## Ta2Se [#129], Y_Ta (14-fold site), substituted fraction x = 1/16
MGGAC results
density of states within about 0.4 eV of the Fermi level: 0.483 states/eV per atom

## LaScRhSi2 [#119]
MACE-MPA-0 (machine-learned potential) results
bulk modulus: 107 GPa

## VCuGa2 [#123], neutral Ga_V, 32-atom cell, chemical potentials of the pure elements
PET-OMat-S (machine-learned potential) results
formation energy: 1.91 eV

## Rb3Ag3As2 [#166]
OFR2 results
volume: 29.1 Å³ per atom

## ZnInAsSe [#160]
HISS results
mean electron effective mass: 0.09 electron masses

## La5NiTe2 [#55]
HISS results
density of states within about 0.4 eV of the Fermi level: 0.897 states/eV per atom

## Ni4Au2Si7, slab cut parallel to the (001) plane, thickness ≈ 8 Å, Pd substituted for the outermost Ni
LDA results
work function: 5.17 eV

## Ge3N4, (0001) film, about 8 Å thick, with As for the outermost N
r²SCAN results
ionization potential: 5.83 eV

## Sr2Ag2ZrS5 [C2/m], (010) surface, 5.8 Å film
LDA results
ionization potential: 4.93 eV

## CaZnSi2N4 [I-4], neutral Ca vacancy, 40-atom cell, from the pure elements
LDA results
remark: doubtful: it includes the strain energy of another functional's geometry
formation energy: 7.01 eV

## Rb2MnF5 [#123], Ti_Mn, substituted fraction x = 1/4
r²SCAN results
lattice constant a: 6.127 Å
lattice constant c: 4.111 Å
mean distance from the doped site to its 6 nearest neighbours: 1.878 Å
change in volume per atom: 2.467 %

## TiPdNiAu [#119], (100) slab, film thickness 5.8 Å
optB86b-vdW results
work function: 4.65 eV

## LaAuSTe [#166], 2D sheet, 2-layer
vdW-DF results
density of states within about 0.2 eV of the Fermi level: 0.033 states/eV per atom

## Ta3O7F [#65]
SevenNet-l3i5+D3(BJ) (machine-learned potential) results
formation energy: -2.90 eV per atom

## BaPd2Ag4 [#139], (100) slab, film thickness 3.5 Å
LDA results
density of states within about 0.2 eV of the Fermi level: 0.766 states/eV per atom

## MgCd2SSe2 [#44]
PBEsol results
remark: without LO-TO splitting
highest zone-center phonon frequency: 330 cm⁻¹

## MnAg3Pt5 [Imm2]
PET-OMat-S (machine-learned potential) results
shear modulus (Hill average): 49.81 GPa
Young's modulus (Hill average): 134.9 GPa
highest zone-centre vibration of the computed cell: 188.6 cm⁻¹
energy of mixing from MnPt8 and MnAg8 in the I4/mmm structure: 25.47 meV/atom
Poisson's ratio (Hill average): 0.354
longitudinal speed of sound in a polycrystal: 3.763 km/s

## Ag3AsS4 [#31], Te_S (site 1 of 3), substituted fraction x = 1/16
GAM results
remark: doubtful: it includes the strain energy of another functional's geometry
substitution energy: 0.57 eV

## Ca2In3 [Fdd2], (100) surface, 8.1 Å film
r2SCAN+rVV10+SOC results
density of states within about 0.2 eV of the Fermi level: 0.537 states/eV per atom

## AlB2-type MnB2 [#191], Be_Mn, substituted fraction x = 1/8
r²SCAN results
lattice constant a: 2.994 Å
lattice constant c: 3.017 Å
mean distance from the doped site to its 12 nearest neighbours: 2.267 Å
change in volume per atom: -0.959 %

## Ca2HgI4 [R-3m], sheet, 2 layers
r2SCAN+rVV10 results
mean distance to the nearest neighbour: 3.238 Å
height between the outermost atoms: 29.60 Å
mean spacing of the layers: 16.50 Å

## Rb3ErP2O8 [P-3m1], Cs substituting for Rb (12-fold site), 16.7% Cs
HSE06 results
calculated gap between filled and empty levels: 4.934 eV
net spin moment of the cell: 6 μB
largest spin moment on one atom: 2.954 μB

## BaMo2F8 [#71], (010) slab, film thickness 4.2 Å
HSE06 results
remark: not the ground state
calculated band gap: 3.50 eV

## Ti4Pt5Zn [#123], (101) slab, film thickness 11.1 Å
HSE06 results
remark: doubtful: it includes the strain energy of another functional's geometry
surface energy: 2.12 J/m²